{"formula": "tetragonal Zn2ScSi", "sg": "P4/mmm", "xc": "r2SCAN", "unscreened Drude plasma energy [eV]": 5.96, "minimum unscreened plasma energy over polarizations [eV]": 5.19, "lowest-energy plasmon [eV]": 15.47, "solar absorptance of an opaque sample [%]": 38, "luminous transmittance T_lum for a 10 nm thin film [%]": 13, "spectral width of the hyperbolic regime [eV]": 0.00}
{"formula": "rhombohedral InZnRhBa", "sg": "R3m", "xc": "r2SCAN", "unscreened Drude plasma energy [eV]": 3.61, "minimum unscreened plasma energy over polarizations [eV]": 2.13, "lowest-energy plasmon [eV]": 9.89, "Q_LSP (−ε′/ε″) at 633 nm": 0.80, "solar absorptance of an opaque sample [%]": 38, "luminous transmittance T_lum for a 10 nm thin film [%]": 37}
{"formula": "tetragonal SnAuNb2", "sg": "I4/mmm", "xc": "r2SCAN", "unscreened Drude plasma energy [eV]": 4.61, "minimum unscreened plasma energy over polarizations [eV]": 3.35, "lowest-energy plasmon [eV]": 16.12, "solar absorptance of an opaque sample [%]": 43, "luminous transmittance T_lum for a 10 nm thin film [%]": 22, "spectral width of the hyperbolic regime [eV]": 0.00}
{"formula": "Zr5P2Se4", "sg": "R-3m", "xc": "r2SCAN+rVV10", "unscreened Drude plasma energy [eV]": 2.22, "minimum unscreened plasma energy over polarizations [eV]": 0.87, "lowest-energy plasmon [eV]": 19.15, "solar absorptance of an opaque sample [%]": 48, "luminous transmittance T_lum for a 10 nm thin film [%]": 27, "spectral width of the hyperbolic regime [eV]": 0.00}